Calculated properties

A substitutionally disordered alloy of (VxNb1−x)2O5 (x = 0.375) (C2/c, no. 15) was studied in HSE06, where its conduction band edge near k = (0.9, 0, −0.2) relative to the VBM equals 3.32 eV, its energy gap to the conduction band edge at the zone-boundary point k = (1, 0, 0) equals 3.35 eV, its conduction band edge near k = (0, 0.55, 0) relative to the VBM equals 3.52 eV, its energy gap to the conduction band edge at the zone-boundary point k = (0.5, 0.5, 0) equals 3.53 eV and its conduction band edge near k = (0.1, 0.45, 0.04) relative to the VBM equals 3.53 eV.
A (001) slab of Pt5SnSi (P4/mmm, no. 123) (terminated by half a plane of PtSn over 2 Pt) was studied in r2SCAN, where its change in distance of the outermost Pt atoms from the slab midplane on relaxation equals -0.18 Å and its change in distance of the outermost Sn atoms from the slab midplane on relaxation equals -0.19 Å.
The (010) surface of BaV2O6 (C2/m) (ending in BaV2O6 over BaV2O6, from the bulk band edges) was studied in r2SCAN, where its CBM depth below vacuum equals 3.77 eV.
Within r2SCAN, a (103) slab of MgCo2B2 (I4/mmm, no. 139) (terminated by Co over B) is found to have a change in distance of the outermost Co atoms from the slab midplane on relaxation of -0.04 Å.
A (11-20) slab of rubidium nickel tribromide (P63/mmc, no. 194) (terminated by Br over RbNiBr) was studied in r2SCAN+U+rVV10, where its surface formation energy equals 0.26 J/m^2.
A substitutionally disordered alloy of (GaxAg1−x)2O3 (x = 0.875) (C2/m, no. 12) was studied in HSE06, where its calculated band-gap energy equals 1.35 eV.
Within r2SCAN, a (01-12) slab of NaMn(CN)3 (R-3, no. 148) (terminated by Na (out of NaC) over N, C (out of NaC) and N) is found to have a work function φ of 5.19 eV.
The point defect Ta_i in silver tantalate (R-3c, no. 167) was studied in HSE06, where its (5+/4+) level relative to the valence band maximum equals 2.93 eV, its (5+/4+) level's depth below the conduction band minimum equals 0.45 eV, its (4+/3+) level relative to the valence band maximum equals 3.12 eV and its (4+/3+) level's depth below the conduction band minimum equals 0.25 eV.